Simulation summary

tetragonal Ti6CN2 (space group #136) | r²SCAN | plasma frequency: 3.31 eV | root mean square (RMS) electron velocity on the Fermi surface: 3.30 ×10⁵ m/s | resistivity–mean free path product (ρλ): 15.4 ×10⁻¹⁶ Ω m² | ħω_p,min: 2.99 eV | largest principal value of ωp: 3.87 eV | ρλ product along the best axis: 11.2 ×10⁻¹⁶ Ω m²
L12 NaPb3 | r²SCAN | plasma frequency: 7.16 eV | root mean square (RMS) electron velocity on the Fermi surface: 10.1 ×10⁵ m/s | resistivity–mean free path product (ρλ): 10.5 ×10⁻¹⁶ Ω m²